DFT results

Mo4Te5Se3, sheet / DFT-r2SCAN (remark: doubtful: the cell and its end members may not have kept one structure) / energy of mixing from MoSe2 and MoTe2 as such sheets 10.50 meV/atom